Computed values

monoclinic hafnium(IV) oxide (#14), Rh-on-Hf substitution, charge +2, spin 3/2, about C1 symmetry, nucleus: O with 3 Hf at 2.05 to 2.12 Å, 5.18 Å from the atom with the most spin; r2SCAN on HSE06 geometries (remark: a lower, rearranged state exists); integrated spin magnetization in the atom's Voronoi volume 0.103 electrons
ordered Hf₀.₅Zr₀.₅O₂ (#7), Al-W pair (Al_Zr–W_Hf), polar orthorhombic phase, Hf and Zr in alternate (001) planes, charge -1, spin 1, about C1 symmetry, nucleus: Zr with 7 O at 2.04 to 2.28 Å, 3.46 Å from the atom with the most spin; PBEsol on HSE06 geometries; integrated spin magnetization in the atom's Voronoi volume 0.010 electrons
4H-carborundum, Mg-Mg pair (Mg_Si–Mg_Si), 4H polytype, charge -1, spin 3/2, on the hexagonal site of Si and the quasi-cubic site of Si, about C1 symmetry, nucleus: Si with 4 C at 1.81 to 1.89 Å, 3.89 Å from the atom with the most spin; PBEsol on HSE06 geometries; integrated spin magnetization in the atom's Voronoi volume 0.011 electrons
cubic yttrium sesquioxide (#206), Ca-on-Y substitution, charge 0, spin 1/2, on the Y site with 6 O at a mean 2.28 Å, about C1 symmetry, nucleus: O with 4 Y at 2.25 to 2.33 Å, 2.84 Å from the atom with the most spin; r2SCAN on HSE06 geometries (remark: a lower, rearranged state exists); integrated spin magnetization in the atom's Voronoi volume 0.081 electrons
zinc blende Si₀.₅Ge₀.₅ (#216), Ni-on-Si substitution, an ordered alloy, charge -1, spin 1/2, about Cs symmetry, nucleus: Si with 4 Ge at 2.40 to 2.42 Å, 3.74 Å from the atom with the most spin, mean of 2 alike; PBEsol on HSE06 geometries (remark: not the lowest state that a search found; not HSE06's ground state); integrated spin magnetization in the atom's Voronoi volume 0.017 electrons
beta-Ga2O3 (C2/m), Rh on Ga's site, charge +1, spin 1/2, on the Ga site with 6 O at a mean 2.00 Å, about Cs symmetry, nucleus: Ga with 4 O at 1.82 to 1.88 Å, 3.36 Å from the atom with the most spin, mean of 2 alike; r2SCAN on HSE06 geometries; integrated spin magnetization in the atom's Voronoi volume -0.001 electrons
cubic gallium monophosphide, Nb-on-Ga substitution, charge +1, spin 1/2, about D2d symmetry, nucleus: Nb with 4 P at 2.42 Å, part of the defect and with the most spin; DD-PBE0 on HSE06 geometries; integrated spin magnetization in the atom's Voronoi volume 0.782 electrons
rutile tin(IV) oxide (#136), Sb-Zn pair (Sb_Sn–Zn_Sn), charge +1, spin 1, about C1 symmetry, nucleus: Sn with 6 O at 2.00 to 2.14 Å, 2.14 Å from the atom with the most spin; r2SCAN on HSE06 geometries; integrated spin magnetization in the atom's Voronoi volume -0.008 electrons